First-principles data

Calculations on Mn5Ga2Al (space group I4/mmm) with r²SCAN yield a largest atomic moment of 3.81 μB, a magnetisation of 0.00 T, a size of the spin polarisation at Fermi level of 0.00 % and a lead of parallel spins over the best other order of -67 meV per magnetic atom. With r²SCAN, we obtain for cubic trivanadium silicide (remark: the magnetic order is undecided) a largest atomic moment of 0.18 μB, a magnetisation of 0.17 T, a size of the spin polarisation at Fermi level of 32 % and a lead of parallel spins over the best other order of 4 meV per magnetic atom.